{"formula": "largely disordered ScY on top of amorphous ZrO₂, with 2 interfacial O atoms per nm²", "xc": "r2SCAN", "remark": "a learned potential made the glass; this method failed its lab check", "EWF [eV]": 3.577}
{"formula": "CuNi on amorphous HfO2", "xc": "r2SCAN", "remark": "a learned potential made the glass; this method failed a lab check: effective work function on HfO₂", "EWF [eV]": 4.132}
{"formula": "MgRu on top of amorphous Al₂O₃", "xc": "r2SCAN", "remark": "a learned potential made the glass; this method failed a lab check: effective work function on HfO₂", "EWF [eV]": 3.404}
{"formula": "Fe on top of amorphous SiO₂", "xc": "r2SCAN", "remark": "a learned potential made the glass", "EWF [eV]": 4.164, "separated-electrode WF [eV]": 3.963}
{"formula": "Mn₃Fe on top of amorphous HfO₂", "xc": "r2SCAN", "remark": "a learned potential made the glass; this method failed a lab check: effective work function on HfO₂", "EWF [eV]": 4.028}
{"formula": "RuSn on top of amorphous Al₂O₃", "xc": "r2SCAN", "remark": "a learned potential made the glass; this method failed a lab check: effective work function on HfO₂", "EWF [eV]": 4.369}
{"formula": "crystalline VN on top of amorphous Al₂O₃", "xc": "r2SCAN", "remark": "a learned potential made the glass; this method failed its lab check", "EWF [eV]": 4.089}
{"formula": "Nb3Sb on amorphous HfO2", "xc": "r2SCAN", "remark": "a learned potential made the glass; this method failed a lab check: effective work function on HfO₂", "EWF [eV]": 3.838}
{"formula": "crystalline AgTa on amorphous ZrO2 with 7 O/nm² between them", "xc": "r2SCAN", "remark": "a learned potential made the glass; this method failed its lab check", "EWF [eV]": 4.007}
{"formula": "crystalline Hf on amorphous HfO2", "xc": "r2SCAN", "remark": "a learned potential made the glass; this method failed its lab check", "EWF [eV]": 3.593}
{"formula": "crystalline Ni₃Ta on top of amorphous HfO₂", "xc": "r2SCAN", "remark": "a learned potential made the glass; this method failed its lab check", "EWF [eV]": 4.128}
{"formula": "crystalline Nb₃MoC₄ on top of amorphous HfO₂", "xc": "r2SCAN", "remark": "a learned potential made the glass; this method failed its lab check", "EWF [eV]": 4.227}
{"formula": "crystalline Nb₃Re on top of amorphous HfO₂", "xc": "r2SCAN", "remark": "a learned potential made the glass; this method failed its lab check", "EWF [eV]": 3.820}
{"formula": "crystalline MoW on top of amorphous Al₂O₃, with 7 interfacial O atoms per nm²", "xc": "r2SCAN", "remark": "a learned potential made the glass; this method failed its lab check", "EWF [eV]": 4.968}
{"formula": "HfTa on top of amorphous SiO₂", "xc": "r2SCAN", "remark": "a learned potential made the glass", "EWF [eV]": 3.798, "separated-electrode WF [eV]": 3.409, "unrelaxed W_sep [J/m2]": 3.145}
{"formula": "crystalline Ti₃WC₄ on top of amorphous ZrO₂, with 2 interfacial O atoms per nm²", "xc": "r2SCAN", "remark": "a learned potential made the glass; this method failed its lab check", "EWF [eV]": 5.081}